First-principles data

At the r2SCAN level, YAcOs4P4 (space group P4/mmm) shows a density of 11.45 g/cm³, an energy above competing phases of 53 meV/atom, a cohesive energy of 6.22 eV/atom and a states at Fermi level of 0.36 per eV per atom.
According to r2SCAN, CsZnAuS2 (space group Cmme) has an electronic permittivity by r2SCAN of 5.12.
At the HSE06 level, Lu$_3$O$_4$Cl (space group No. 166) shows a computed least direct gap of 5.14 eV.
At the r2SCAN level, lithium barium orthosilicate (space group No. 121) shows a magnetic moment of 0.00 μB/atom.
According to r2SCAN+U+rVV10, Hg$_2$MnI$_6$ (space group No. 137) has a density of 5.64 g/cm³ and an energy above competing phases of 23 meV/atom.
According to r2SCAN+U, Ra$_3$Fe$_4$MoO$_{12}$ (space group No. 5) has a volume of 17.6 Å³/atom.
At the r2SCAN level, Sr$_5$Fe$_6$O$_8$N$_4$ (space group No. 5) shows a volume of 15.6 Å³/atom.
At the r2SCAN+rVV10 level, C$_{20}$Sb$_3$O$_2$F$_5$ (space group No. 1) shows a formation energy of -0.70 eV/atom.